At the PET-OMat-S (machine-learned potential) level, trigonal Li2UN2 (P-3m1, trigonal) shows a heat of formation of -0.99 eV/atom. At the r²SCAN level, the (10-10) surface plane of hexagonal Ti3Ir2Zn3 (P-62m, hexagonal) (t_film = 18.1 Å) shows a work function Φ of 4.13 eV. According to r²SCAN, triclinic Co4Sb4TeS3 (P1, triclinic) has a mean nearest-neighbour (NN) distance of tellurium for a coordination number of 4 of 2.516 Å. At the r²SCAN level, Cd substituting for Pd (13-fold site) in Pd6Al5 (C2/m) (1 in 18) (remark: doubtful: a label or description may not fit the structure that was computed) shows an average DOS within approximately ±0.4 eV of the Fermi level of 0.365 states/eV per atom. At the r²SCAN level, D019 Fe3Ga shows an average DOS within approximately ±0.4 eV of the Fermi level of 0.610 states/eV per atom, a spin polarization around the Fermi energy of -43.60 % and a maximum site-projected spin moment of 2.627 μB. Experimentally, Fe3Ga (Fm-3m) has an ordered moment of 1.5 μB (for Fe, 298 K, site A). At the PBEsol level, Bi(Ge) in tetragonal ZnAl2GeN4 (I-42m, tetragonal) (1 out of 5) shows a total magnetic moment per cell of 0.926 μB and a maximum site-projected spin moment of 0.154 μB. According to PBEsol, triclinic Na8Mo2N4SO3 (P1, triclinic) (remark: doubtful: the cell and its end members may not have kept one structure) has a ΔH_mix relative to Na4MoN2O2 (P-1) and Na4MoN2S2 (P-1) of 13.97 meV atom⁻¹. According to r²SCAN, O(i)^{0} in monoclinic Zr7TaC4N4 (Pm, monoclinic) (calculated in a cell of 32 atoms) has an average DOS within approximately ±0.4 eV of the Fermi level of 0.259 states/eV per atom. According to HSE06, the (0 1 0) surface plane of orthorhombic PbSn2Te3 (Immm, orthorhombic) (t_film = 9.5 Å) has a mean nearest-neighbor separation of 3.102 Å, a slab thickness between the outermost nuclei of 6.373 Å and a separation of the closest pair of atoms of 3.037 Å. At the HSE06 level, Ge(Sc) in wolframite-type scandium tantalate (P2/c, monoclinic) (1 out of 4) shows a computed max. energy gap near EF of 4.047 eV and a computed energy gap between occupied and unoccupied states of 0.000 eV. At the r2SCAN+D3(BJ) level, Sb substituting for Se in BiSeO3Cl (P212121) (1 in 4) shows a total magnetic moment per cell of 1 μB and a maximum site-projected spin moment of 0.164 μB. At the PBEsol+D3(BJ) level, the (0 0 1) surface plane of tetragonal MgZnO2 (I41/amd, tetragonal) (t_film = 10.6 Å) shows an electron affinity χ of 3.10 eV. At the PBEsol level, the (0 0 1) surface plane of orthorhombic TiNiP (Pnma, orthorhombic) (t_film = 6.9 Å) shows a magnetic moment per atom of 0.13 μB per atom. According to LDA, the (100) surface of Ag2HgSI2 (Cmc21) (6.8 Å film) (remark: doubtful: it includes the strain energy of another functional's geometry) has an E_surf of 0.19 J/m². According to SOGGA, rhombohedral Hf4Zr3Ti3CuRh (R3m, rhombohedral) has a heat of formation of -0.09 eV/atom. At the r²SCAN level, Mn(V) (site 3 of 3) in trigonal V3WAl2C2 (P3m1, trigonal) (1 out of 12) shows an average DOS within approximately ±0.4 eV of the Fermi level of 0.532 states/eV per atom, a spin polarization around the Fermi energy of -1.95 % and a maximum site-projected spin moment of 2.757 μB. At the r2SCAN0 level, Va(O)^{0} (site 1 of 4) in triclinic CrVP2O8F2 (P-1, triclinic) (calculated in a cell of 28 atoms) shows a computed energy gap between occupied and unoccupied states of 3.615 eV, a total magnetic moment per cell of 8 μB and a maximum site-projected spin moment of 2.564 μB. At the PET-OMat-S (machine-learned potential) level, Ir(Y)^{0} in cubic CaYIr4 (F-43m, cubic) (24-atom cell, μi = μi(pure element)) shows a defect formation enthalpy ΔHf of 4.49 eV. According to PBEsol, the (101) surface of Hf2Ti4In2C (I4/mmm) (14.7 Å film) has a work function Φ of 4.34 eV. At the LDA level, the (110) surface of MgPd2Ga (Fm-3m) (8.7 Å film) shows a work function Φ of 4.70 eV. According to SevenNet-0 (machine-learned potential), Vac(O)^{0} (5-fold site) in monoclinic Ba2LuBiO6 (C2/m, monoclinic) (30-atom cell, μi = μi(pure element)) has a defect formation enthalpy ΔHf of 2.48 eV. At the PBEsol level, trigonal Ti8Al2C3N3 (P-3m1, trigonal) shows a bulk modulus K of 195 GPa. At the PBEsol level, monoclinic Mn4Co4Si3Ge (Pm, monoclinic) shows a volume of 11.7 Å³/atom. According to PBEsol, HfTi4C2N3 (C2/m) has a volume of 10.0 Å³/atom. According to rev-vdW-DF2, the (0 1 0) surface plane of orthorhombic SnSeTe (Pnma, orthorhombic) (t_film = 4.0 Å) has a work function Φ of 5.31 eV. At the HSE06 level, an isolated sheet of orthorhombic PdGeS3 (Cmc21, orthorhombic) (number of layers: 1) shows an ionization potential of 6.34 eV. At the r²SCAN level, Vac(Ta)^{0} in hexagonal Zr2Ta3Ir (P63/mmc, hexagonal) (calculated in a cell of 36 atoms) shows an average DOS within approximately ±0.4 eV of the Fermi level of 0.747 states/eV per atom. According to LDA, the (001) surface of TaRh2 (Cmcm) (5.8 Å film) (remark: doubtful: it includes the strain energy of another functional's geometry) has an E_surf of 3.15 J/m². At the r²SCAN level, tetragonal Be2GeSiAs4 (I-4, tetragonal) shows a stiffness matrix element C33 of 142.6 GPa, a stiffness matrix element C44 of 73.61 GPa, a ν_VRH of 0.199, a vL (polycrystal) of 6.005 km/s, a shear sound speed (polycrystalline) of 3.681 km/s and a θD from elastic constants of 450.3 K. According to HSE06, the (1 1 0) surface plane of cubic MnIrCoAl (F-43m, cubic) (t_film = 10.3 Å) has an average DOS within approximately ±0.2 eV of the Fermi level of 0.292 states/eV per atom, a spin polarization around the Fermi energy of 1.79 % and a maximum site-projected spin moment of 4.138 μB. At the LAK level, a neutral In-on-Sc antisite (site 2 of 3) in Y2Sc3InN6 (Pm) (24-atom cell, from the pure elements) (remark: doubtful: it includes the strain energy of another functional's geometry) shows a defect formation enthalpy ΔHf of 4.29 eV. At the MEAM (force field) level, monoclinic Fe2Ni3 (C2/m, monoclinic) shows a bulk modulus K of 176 GPa.